First-principles data

Crystal, System, Theory, Remark, Result
N on Si's site with added H near the interface of SiO2 on Si0.75Ge0.25(001) strained to Si, distance from interface 1 into the Si0.75Ge0.25: 2.4 Å, DFT-r2SCAN, one site in one model; one charge is only metastable; includes a wider rearrangement of the stack; the same calculation in HSE06 missed its lab check, (+1/0) charge transition level above the VBM of Si0.75Ge0.25 -0.32 eV
B on Si's site with added H near the interface of pseudomorphic Si0.75Ge0.25 on Si(001), distance from interface 1 into the Si0.75Ge0.25: 0.7 Å, DFT-HSE06, one site in one model; a metastable level; the passivant doesn't stay bonded at the defect; this method missed its lab check, (-1/-2) charge transition level above the VBM of Si0.75Ge0.25 0.46 eV